First-principles data

- α-phase PdCl2(110), reaction Pd* + 2 Cl* + 2 NMe3(g) → Pd vacancy + PdCl2(NMe3)2(g) at a top Pd atom (originally bonded to 4 Cl), 1.55 nm² cell: HSE06-D3(BJ)//r2SCAN+rVV10 (remark: not checked against measurements) energy of the overall reaction per atom removed 2.07 eV